First-principles data

Ca₂Rh₁₂Si₇ in P3̄, trigonal by r2SCAN meta-GGA -> interband ε2 at 0.5 eV 75, interband ε2 at 0.75 eV 44, interband ε2 at 1 eV 42, interband ε2 at 1.25 eV 34, interband ε2 at 1.5 eV 29, interband ε2 at 2 eV 20
Cd₂GaMg₆ in P6̄2m, hexagonal by r2SCAN meta-GGA -> interband ε2 at 3 eV 6.7, interband ε2 at 5 eV 1.3
Ag₄AuZn₂ in Pbam, orthorhombic by r2SCAN meta-GGA -> interband ε2 at 0.5 eV 103, interband ε2 at 0.75 eV 30, interband ε2 at 1 eV 18, interband ε2 at 1.25 eV 16, interband ε2 at 1.5 eV 23, interband ε2 at 2 eV 11
AsAuSe in Cm, monoclinic by r2SCAN+rVV10 -> interband ε2 at 0.5 eV 0.94, interband ε2 at 0.75 eV 12, interband ε2 at 1 eV 24, interband ε2 at 1.25 eV 25, interband ε2 at 1.5 eV 22, interband ε2 at 2 eV 17
CaGaNi₂Sc in Imm2, orthorhombic by r2SCAN meta-GGA -> interband ε2 at 0.5 eV 49, interband ε2 at 0.75 eV 37, interband ε2 at 1 eV 22, interband ε2 at 1.25 eV 20, interband ε2 at 1.5 eV 18, interband ε2 at 2 eV 17
B₆Mo₂Ta₃ in Cmmm, orthorhombic by r2SCAN meta-GGA -> interband ε2 at 0.5 eV 83, interband ε2 at 0.75 eV 51, interband ε2 at 1 eV 41, interband ε2 at 1.25 eV 30, interband ε2 at 1.5 eV 27, interband ε2 at 2 eV 20
Rh₃RuZn₂ in P4/mmm, tetragonal by r2SCAN meta-GGA -> interband ε2 at 3 eV 15, interband ε2 at 5 eV 5.6
In₃IrPd₂Y₃ in P6̄2m, hexagonal by r2SCAN meta-GGA -> interband ε2 at 3 eV 11, interband ε2 at 5 eV 7.8